Computed values

crystal & space group & system & theory & D(E) averaged from about 0.4 eV below to about 0.4 eV above E_F [states/eV per atom] \\
\hline
BaYB12 & Fm-3m & neutral Y vacancy, 56-atom cell & r²SCAN+D3(BJ) & 0.049 \\
orthorhombic Ti₃Mo₁₃ & Amm2 & substitutional Zr impurity at the Ti site (next to 12 Mo and 2 Ti), 1 in 6 & DFT (r2SCAN) & 0.604 \\